Computed values

Calculations on the (0001) surface of NaSrAs [P-62m] with r²SCAN yield an E_surf of 0.8 J m⁻².